Computed values

- V4Al5 (I4/mmm), (001) slab, 7.1 Å film: r2SCAN meta-GGA surface energy per unit area 1.88 J/m²
- Ti2WMoC4 (C2/m), (010) slab, 4.6 Å film: SevenNet-l3i5 (machine-learned potential) surface energy per unit area 3.06 J/m²
- TlCdAsBr6 (P312), (11-20) surface, 6.9 Å film: SevenNet-l3i5 (machine-learned potential) surface energy per unit area 0.03 J/m²
- MnCuGa (P-62m), (10-10) surface, 14.1 Å film: DFT (PBEsol) surface energy per unit area 1.66 J/m²